Calculated properties

With HSE06 on r2SCAN geometries, we obtain for a Ga atom (bonded to 4 O at 1.84 to 1.86 Å) in low-density amorphous InGaZnO4 (5.53 g/cm³) (quenched, defect-free, sample ID 4) (remark: such values missed their lab check; a learned potential made the glass) a ⁷¹Ga quadrupole coupling constant (C_Q) of 8.0 MHz.